DFT results

| Compound | Space group | System | Method | Remark | Result |
|---|---|---|---|---|---|
| K2SrCdSb2 | P-4m2 | - | MS2 | - | volume per atom 36.6 Å³/atom |
| BaSe2Te | P-421m | - | r²SCAN+D4 | - | directional harmonic mean hole mass ⟨1/mh*⟩⁻¹ 1.129 m_0 |
| YClAt₂ | R3m | - | TASK | - | directional harmonic mean hole mass ⟨1/mh*⟩⁻¹ 0.672 m_0 |
| NiLi₂O₂ | P-3m1 | ferromagnetic alignment | r2SCAN | - | net magnetic moment μ 0.40 μB/atom |
| ordered Ge₀.₇₅Si₀.₂₅C | P-6m2 | - | evGW@r²SCAN | - | theoretical band gap 2.24 eV |
| Ga₄As₃F₃ | Cm | - | WC | doubtful: the cells may differ in a second way, such as a distortion that only some of them made, so their differences needn't come from the stated change | directional harmonic mean hole mass ⟨1/mh*⟩⁻¹ 0.126 m_0 |
| C₁₂H₁₀Cl₂HgN₂O₄ | P-1 | external pressure of 1 GPa | HSE06+D3(BJ) | doubtful | conduction-band effective mass 3.46 m_0 |
| ordered Hf₀.₂₅Zr₀.₂₅Ti₀.₅NbGe | Amm2 | external pressure of 8 GPa | r2SCAN | - | volume per atom 16.9 Å³/atom |
| CoNi3Cu4 | P4mm | - | r2SCAN | - | reflectance (589 nm) 67.69 %; index of refraction at 589 nm 2.100; extinction coefficient at 589 nm 4.049; index of refraction at 193 nm 1.173; extinction coefficient at 193 nm 1.979 |
| Rh₂CrMg | P4/mmm | - | r²SCAN+SOC | - | theoretical band gap 0.00 eV |
| Au₂NiPd₃ | P4/mmm | - | PBEsol | - | ρ_calc 14.55 g/cc; mean nearest-neighbor separation 2.673 Å; cell length a 2.797 Å; cell length c 11.26 Å; mean distance between the gold site and the 8 closest atoms 2.805 Å |
| Cd₂Au | Immm | - | PET-OMat-S (machine-learned potential) | - | min. optical phonon freq. at Γ (imag. as negative) 73.99 cm⁻¹ |
| Pt₃Co | I4/mmm | - | LDA | - | bulk modulus K 286 GPa |
| InNaGeS₄ | I-4 | - | HSE06 | - | heat of formation -0.74 eV atom⁻¹ |
| InMnRh₂ | P4/mmm | magnetic moments in a 120° spiral | AM05 | - | net magnetic moment μ 0.00 μB/atom |
| SiC2N4 | Pn-3m | +2.4% biaxial strain in the (111) plane | DD-PBE0 | - | theoretical band gap 7.31 eV |
| ZrSnO₃ | P4mm | uniaxial strain ∥ [110]: -0.5% | rSCAN | - | volume per atom 14.4 Å³/atom |
| vanadium tetraphosphide | C2/c | (100) biaxial strain, ε∥ = +1.5%, ε⊥ = 0 | LDA | - | DOS near EF (about ±0.2 eV) 0.506 states/eV per atom |
| FeMnNbSc | P4₂/mmc | (001) biaxial strain, ε∥ = +4.5%, ε⊥ = 0 | AM05 | - | net magnetic moment μ 0.17 μB/atom |
| ordered Hf₀.₈Zr₀.₂Se₂ | - | atomically thin sheet, under an in-plane biaxial strain of +0.75% | r2SCAN | - | IP 6.02 eV |
| Hg₂PbTe₃ | P-3m1 | - | HSE06 | - | volume per atom 29.9 Å³/atom |
| Co₆RhIr₃ | P3m1 | - | r2SCAN | - | DOS near EF (about ±0.2 eV) 0.903 states/eV per atom; spin polarization around the Fermi energy -19.17 %; highest spin magnetic moment among all atomic sites 2.044 μB |
| InZn₂Gd₂ | P4/mbm | - | r2SCAN | - | heat of formation -0.47 eV atom⁻¹ |
| ordered Cd₂Sn₀.₅Si₀.₅O₄ | P2/m | - | GW (G0W0@r²SCAN) | - | theoretical band gap 1.95 eV |